Simulation summary

formula	symmetry	system	functional	result
monoclinic MgFeS₂O₈	C2/m	1 + 1 superlattice	PBE	mean separation ⟨d⟩ between iron and its 6 closest neighbors 2.172 angstrom; mean separation ⟨d⟩ between magnesium and its 6 closest neighbors 2.113 angstrom
BiSbS3	-	sheet	LDA	EA 5.35 eV
tetragonal BNbO₄	I4₁/amd	-	rSCAN	theoretical band-gap energy 3.11 eV
trigonal LiAgGa₂O₄	P3m1	1 + 1 superlattice	PBEsol	atomic volume 12.0 A^3/atom